formula & space group & experiment & method & diffusion Monte Carlo cohesive energy [eV/atom] \\
\hline
MgBe₄CN₂ & R-3m, no. 166 & - & diffusion Monte Carlo on cohesion (with LDA's fixed nodes) & 4.89 \\
As₂O₃F₄ & C2/c, no. 15 & - & diffusion Monte Carlo on cohesion (with LDA's fixed nodes) & 3.71 \\
Sc₂SeS₂ & C2/c, no. 15 & - & diffusion Monte Carlo on cohesion (with LDA's fixed nodes) & 5.27 \\
BaSO₄ & P4/nmm, no. 129 & BaSO4 (Pnma): cohesive energy 2929 kJ/mol (298 K, enthalpy of atomisation at 298.15 K) & diffusion Monte Carlo on cohesion (with LDA's fixed nodes) & 5.01 \\
SiP₂O₇ & R-3, no. 148 & - & diffusion Monte Carlo on cohesion (with LDA's fixed nodes) & 5.63 \\
SbF₃ & Ama2, no. 40 & cohesive energy 3.66 eV per atom (heats of formation) & diffusion Monte Carlo on cohesion (with LDA's fixed nodes) & 3.76 \\
α-B2O3 & P3121 & cohesive energy 6.4718 eV per atom (hexagonal, 0 K) & diffusion Monte Carlo on cohesion (with LDA's fixed nodes) & 6.73 \\
BaZr₂F₁₀ & C2/c, no. 15 & - & diffusion Monte Carlo on cohesion (with LDA's fixed nodes) & 5.90 \\